DFT (LDA) run on monoclinic (P21/c) HfO2 with Sc on 6.25% of the cation sites and P on 6.25% of the cation sites, stress-free, one quasi-random Hf28Sc2P2O64 cell finished: average clamped static dielectric constant = 16.8, minimum principal static dielectric constant (clamped, constant strain) = 14.2, ε2^S (static, ε1^S ≤ ε2^S ≤ ε3^S, principal values) = 16.5, highest principal static k value at fixed strain = 19.6
DFT (LDA) run on Ruddlesden-Popper Sr4Ti3O10 with 2 Sn for Ti in 2 formula units, lowest arrangement found, stress-free, space group P21/c, the ideal Ruddlesden-Popper cell's axes a ≤ b, single domain at 0 K and fixed strain (remark: the same calculation in r2SCAN+rVV10 missed its lab check; the Ruddlesden-Popper cell can't hold tilts that may lower it; functionals give different space groups) finished: average total (electronic + ionic) dielectric constant = 71.4, static k-value in the a direction = 96.8, b-axis static dielectric constant = 96.8, c-axis static dielectric constant = 20.8
DFT (LDA) run on Ga,V-codoped polar orthorhombic HfO2 (Pca2₁) with 9.38% Ga and 9.38% V on the cation sites, relaxed lattice parameters and positions (zero stress), one Hf26Ga3V3O64 SQS, no configurational averaging finished: average clamped static dielectric constant = 30.9, static dielectric constant along the long a axis at fixed strain = 27.3, static relative permittivity εr along the b axis at constant strain = 32.2, κ along the polar axis c (static, fixed strain) = 33.3
r2SCAN+rVV10 with PBEsol's Born charges and ε∞ run on perovskite BaZrO3 supercell of 8 formula units with 1 Ba replaced by La and another 1 by Na, most stable ordering found, relaxed to zero stress, space group P-4m2, pc axes ordered a ≤ b ≤ c, single domain at 0 K, clamped lattice (remark: this method missed its lab check) finished: average total (electronic + ionic) dielectric constant = 50.9, static k-value in the a direction = 45.9, b-axis static dielectric constant = 45.9, c-axis static dielectric constant = 61.0